Simulation summary

Q: What does r2SCAN+rVV10 give for a surface Si atom (bonded to 4 Ni and Si, and to C of the adsorbate; level with the adsorbate-free surface's top heavy atom) beside intact adsorbed acetylacetone (enol) on clean NiSi(010) slab (Miller indices referred to the Pnma cell with b shortest) (adsorption density 0.89 nm⁻²) (remark: the thin slab distorts; the surface is metastable, as it has a lower form)?
A: The distance from Si to its nearest bonded Ni neighbour is 2.32 angstrom, the length of the longest silicon–nickel bond is 2.42 angstrom, the Si-Si bond distance is 2.60 angstrom and the surface–adsorbate Si–C bond length is 1.97 angstrom.